Calculated properties

At the r2SCAN+rVV10 with HSE06 band edges level, a Li_Mg center in ordered Mg₀.₇₅Cd₀.₂₅Te [P-43m, cubic] shows a zero-phonon line (ZPL) for electron capture at q = 0 of 2.18 eV, a relaxation energy E_rel (electron capture, initial charge 0) of 0.55 eV, an average phonon energy for electron capture in charge state 0 of 22 meV, a Huang–Rhys factor (lower bound) for electron capture in the 0 charge state of 25.5, a classical barrier for nonradiative electron capture in the 0 charge state of 1.21 eV and an emission peak energy for radiative electron capture in charge state 0 of 1.63 eV.
According to r2SCAN with HSE06 band edges, Si vacancy in Ge7Si25 [P1] (site 1a at 0.87 0.88 0.13) (remark: further charges may be stable) has a no-phonon line energy for hole trapping by the defect in charge state -2 of 0.88 eV, a reorganization energy for hole capture by the q = -2 defect of 0.19 eV, a ⟨ħω⟩ (h⁺ capture, initial q = -2) of 19 meV, a lower bound on the Huang–Rhys factor S for hole capture in charge state -2 of 9.6, a classical activation barrier to radiationless hole capture at a centre of charge -2 of 0.66 eV and an emission peak energy for radiative hole capture in charge state -2 of 0.70 eV.
According to r2SCAN with HSE06 band edges, a V_N center in cubic antiperovskite Ca₃PN (remark: further charges may be stable; The perfect crystal gains by a distortion that a defect or a carrier set off in another calculation, so it is probably unstable at 0 K, and these numbers are for the undistorted form) has a no-phonon line energy for hole trapping by the defect in charge state +1 of 0.91 eV, a reorganization energy for hole capture by the q = +1 defect of 0.38 eV, a ⟨ħω⟩ (h⁺ capture, initial q = +1) of 44 meV, a lower bound on the Huang–Rhys factor S for hole capture in charge state +1 of 8.7, a classical activation barrier to radiationless hole capture at a centre of charge +1 of 0.19 eV and an emission peak energy for radiative hole capture in charge state +1 of 0.53 eV.
At the r2SCAN with HSE06 band edges level, a Pb_Bi center in orthorhombic VBiO₄ shows a zero-phonon line (ZPL) for electron capture at q = 0 of 2.96 eV, a relaxation energy E_rel (electron capture, initial charge 0) of 0.63 eV, an average phonon energy for electron capture in charge state 0 of 63 meV, a Huang–Rhys factor (lower bound) for electron capture in the 0 charge state of 10.0, a classical barrier for nonradiative electron capture in the 0 charge state of 2.15 eV and an emission peak energy for radiative electron capture in charge state 0 of 2.33 eV.